First-principles data

We ran optB88-vdW//rev-vdW-DF2 on cyclo[C(CH₃)CH₂CH₂CH₂CH₂]* → cyclo[C(CH₃)CH₂CH₂CH₂CH]* + H* on Ru(0001) (remark: not checked against measurements) and found that its surface reaction energy ΔE, each adsorbate in its own cell is -0.60 eV.
When the dissociation of adsorbed MoOI₂ into adsorbed MoOI and I on Mo(111) is calculated with optB88-vdW//rev-vdW-DF2 (remark: this method puts whole depositions too far uphill; a bond is so stretched that an adsorbate may be little more than its pieces), the surface reaction energy ΔE, each adsorbate in its own cell is -0.20 eV.